DFT results

Formula; Case; Functional; Remark; Result
indium zinc oxide (amorphous, 5 In per 1 Zn); "Zn atom (bonded to 4 O; 2.70 Å from the defect) at an O vacancy holding one H (charge +1; as H on metal; the missing O was bonded to 2 In and 2 Zn; nearest metals Zn at 1.9 Å, In at 2.2 Å, In at 2.3 Å, Zn at 2.7 Å and In at 3.8 Å)"; r²SCAN; "not checked against measurements; a learned potential made the glass; without the cell's charged background, about 0.2 eV higher per unit of positive charge; with the core hole its sign may differ"; "initial-state Zn 1s core-level binding energy shift relative to the Zn average in the defect-free film 0.39 eV; initial-state Zn 1s core-level binding energy shift relative to the same atom in the defect-free structure 0.52 eV"
aqueous complexation reaction In(C2H3O2)2(H2O)4⁺ + C2H3O2⁻ = In(C2H3O2)3(H2O)3⁰ + H2O; ligand, in any protonation state: acetate; ωB97M-V/SMD//B3LYP-D4 with 12 explicit outer waters; "this method missed its lab check; the method's mean absolute error on like measurements is 2.5 log units"; "binding constant expressed as log10 K at 25 °C 3.1; standard Gibbs free energy of reaction at 25 °C -17.8 kJ mol⁻¹"